Simulation summary

formula	space group	method	onset of direct absorption at 1 per μm [eV]	theoretical onset above band gap [eV]	onset of direct absorption at 10 per μm [eV]	direct absorption at 589 nm [per μm]	efficiency of an ideal solar cell 0.5 μm thick by direct absorption [%]
CsLaSiO4	P2_1/m	r2SCAN shifted to the HSE06 gap	6.45	0.20	6.66	0.00	0.0